Computed values

1. W2Mo2Si6GeC9 (Cm), far pair: r2SCAN d_min(Ge–Ge) 5.996 Å